Simulation summary

r2SCAN run on Ca substituting for Al at the (01-12) twin boundary in corundum Al2O3, most stable site, charge -1, one solute atom per 0.98 nm² (remark: no finite-size charge correction) finished: shortest Ca–O interatomic distance involving the solute = 2.11 Å, shortest Ca–Al interatomic distance involving the solute = 2.77 Å, Bader partial charge of the Ca impurity atom = 1.52 e, Voronoi cell volume of the Ca solute = 10.2 Å³